Simulation summary

Co3Si (Pmmn) by WC => magnetization M 0.75 μB/atom
AlH<sub>6</sub>Nd (R-3m), (11-20) surface plane, t<sub>film</sub> = 6.3 Å by v2-sregTM => magnetization M 0.38 μB/atom